DFT results

Cu/Cu(111), single adatom at an A-type step with alternating Cu and Ti edge atoms by transition-state theory on PBEsol (remark: the same calculation in r2SCAN+rVV10 missed its lab check on barriers; the added element's arrangement is assumed; the prefactor is assumed, and may be tenfold off; only a scale, as the barrier is under 3 kT) => exchange rate per path for step descent at 400 °C 1.6e+11 s⁻¹